Computed values

MoO(C2H5)F3 adsorbed on the Mo(110) surface by rev-vdW-DF2 (remark: some starts fell apart, so it may be short-lived) => shortest adsorbate-surface Mo-Mo bond length 2.59 Å, shortest adsorbate-to-substrate C–Mo bond distance 2.50 Å, shortest adsorbate-to-substrate H–Mo bond distance 2.00 Å, shortest adsorbate-to-substrate F–Mo bond distance 2.09 Å, shortest adsorbate-to-substrate O–Mo bond distance 2.06 Å, intramolecular Mo–C bond length of the adsorbed species 2.19 Å